{"formula": "F2(ads) on surface-fluorinated monoclinic-phase HfO2(-111) with 18.3 F per 100 Å²", "case": "molecular adsorption, coverage 0.76 nm⁻²", "xc": "r2SCAN+rVV10 in VASP", "remark": "not checked against measurements; the surface is metastable, as it has a lower form; at best metastable, as a reacted form is lower in r2SCAN+rVV10", "energy of adsorption, negative when adsorption is favorable [eV]": -0.23}
{"formula": "TiF4 adsorbed on α-cristobalite SiO2(101) with 2.4 OSiMe3 and 2.4 OH per nm²", "case": "coverage 0.61 per nm², intact", "xc": "HSE06-D3//r2SCAN+rVV10", "remark": "not checked against measurements; distant slab atoms move, so it may depend on the cell's size; one of several forms of this termination", "energy of adsorption, negative when adsorption is favorable [eV]": -0.80}
{"formula": "BuPO3H2 adsorbed on Si(100)-(2×1), with one H on each dimer atom", "case": "molecular adsorption, coverage 0.42 nm⁻²", "xc": "rev-vdW-DF2//r2SCAN+rVV10", "remark": "not checked against measurements", "energy of adsorption, negative when adsorption is favorable [eV]": -0.65}
{"formula": "HF adsorbed on TiN(111), with a full layer of O in the places of the next N, and H on one O in three", "case": "coverage 1.08 per nm², intact", "xc": "r2SCAN+rVV10", "remark": "not checked against measurements; an idealized termination", "energy of adsorption, negative when adsorption is favorable [eV]": -0.68}
{"formula": "WF6 on clean α-Al2O3(0001)", "case": "molecular adsorption, coverage 0.73 nm⁻²", "xc": "RPA+rSE@PBEsol//r2SCAN+rVV10", "remark": "not checked against measurements; partly dissociated, with a bond stretched by over 18%; at best metastable, as a reacted form is lower in r2SCAN+rVV10; a bond of the surface opens", "energy of adsorption, negative when adsorption is favorable [eV]": -1.89}
{"formula": "AlCl3 adsorbed on Ru(0001), with a full layer of H in fcc hollows", "case": "coverage 0.99 per nm², intact", "xc": "r2SCAN+rVV10", "remark": "not checked against measurements; counts from the monomer, though the vapour can be largely dimers", "energy of adsorption, negative when adsorption is favorable [eV]": -0.75}
{"formula": "CHF3 on non-crystalline Si3N4 with surface densities of 4.3 NH2 and 4.3 NH per nm²", "case": "molecular adsorption, coverage 0.86 nm⁻²", "xc": "RPBE-D3//r2SCAN+rVV10", "remark": "not checked against measurements; one small patch, and a learned potential made the glass; the surface is metastable, as it has a lower form", "energy of adsorption, negative when adsorption is favorable [eV]": -0.49}